Computed values

half-monolayer (2×1) phase of O in triply coordinated sites on Mo(110), Mo atom (bonded to 2 O and 2 Cl, and to O and Mo of the surface) of intact adsorbed MoO2Cl2, surface coverage 0.89 nm⁻²; PBEsol ΔSCF on r2SCAN+rVV10 geometries (remark: its lab check passed, but had no case like this; partly dissociated, with a bond stretched by over 18%; less sure for a transition metal in a compound); EB(Mo 3d5/2) (EF = 0, calibrated to one experimental line): 229.63 eV; ΔBE(Mo 3d5/2) vs. the substrate peak: 1.74 eV